Calculated properties

According to r²SCAN+rVV10, Dy$_{10}$Se$_{11}$S$_3$ (P2/m) has a highest plasma frequency of 3.28 eV and a ratio of the highest to the middle plasma frequency of 2.8.

According to r²SCAN+rVV10, Sr$_3$Ge$_2$P$_2$ (P2$_1$/m) has a highest plasma frequency of 3.32 eV and a ratio of the highest to the middle plasma frequency of 6.9.